formula; space group; theory; result
V3O6(AsO4); P-4m2; r2SCAN+rVV10 shifted to the HSE06 gap; "long-wavelength refractive index 2.20; optical dielectric constant 4.82; n at 589 nm 2.30; birefringence in the long-wavelength limit 0.119; birefringence Δn at 589 nm 0.173; V-number 15"
AlNb4Te4Se4; F-43m; HSE06 hybrid DFT; calculated Eg (direct) 1.09 eV
RbBeScSe3; Cmcm; r2SCAN+rVV10; E_form -1.57 eV/atom
RbNd2CuSeS3; Cmcm; r2SCAN+rVV10; E_form -1.86 eV/atom
C19H12N2O2; C222_1; HSE06 hybrid DFT; calculated band-gap energy 3.62 eV
MnFe2SnN; P4/mmm; r2SCAN meta-GGA; "3d orbital population per Mn atom (occupied states) 5.7; mean energy of the filled manganese 3d states measured from the Fermi level -3.02 eV; 3d orbital population per Fe atom (occupied states) 6.7; mean energy of the filled iron 3d states measured from the Fermi level -2.82 eV; 5s orbital population per Sn atom (occupied states) 1.5; mean energy of the filled tin 5s states measured from the Fermi level -8.63 eV"
C18H14O4S3; P2_1; HSE06 hybrid DFT; "calculated Eg (direct) 3.44 eV; calculated Eg (with SOC) 3.44 eV"
Sc2Pt3Sn; P-3m1; r2SCAN meta-GGA; absorptive part ε2 of the interband dielectric function averaged from 800 to 2500 nm 50
K2TlRhBr6; R-3; r2SCAN+rVV10; "3p orbital population per K atom (occupied states) 6.0; centroid of the occupied K 3p PDOS (E_VBM = 0) -12.75 eV; 6s orbital population per Tl atom (occupied states) 1.9; centroid of the occupied Tl 6s PDOS (E_VBM = 0) -3.84 eV; 6p orbital population per Tl atom (occupied states) 0.9; 4d orbital population per Rh atom (occupied states) 7.8"
BaAuP; Cmcm; r2SCAN+rVV10; "average net Bader charge per Ba atom 1.38 e; average net Bader charge per Au atom -0.47 e; average net Bader charge per P atom -0.91 e"
Rh7Sn3B2; Cmmm; r2SCAN meta-GGA; density of states at the Fermi energy 0.33 per eV per atom
Ta2VO6; P4_2/mnm; r2SCAN+U; "average net Bader charge per Ta atom 3.03 e; average net Bader charge per V atom 1.65 e; average net Bader charge per O atom -1.28 e"